crystal; space group; method; result
Mo2O6·H2O; R3; r²SCAN+rVV10; volume 13.3 Å3/atom
TaOsSb; F-43m; PET-OMAD; MLIP-predicted thermal pressure coefficient αK_T at room temperature 3.17 MPa/K
BaBeAlI7; P1; r²SCAN+rVV10; volume 41.7 Å3/atom
NaBeAs; P-6m2; r²SCAN+rVV10; net magnetic moment μ 0.00 μ_B/atom
LuHg3; P63/mmc; r²SCAN+rVV10; E_f -0.36 eV atom⁻¹
NbO(PO4); Imm2; r²SCAN with independent particles and G0W0's gap, at long wavelengths; "zero-frequency birefringence at the independent-particle level 0.112; long-wavelength refractive index (IPA) 1.89"
B2 ScPt; Pm-3m; r²SCAN, from the optical spectrum; free-carrier plasma frequency ω_p 7.44 eV
BaCdSbH; Pmn21; DFT-HSE06; calculated lowest direct bandgap 1.68 eV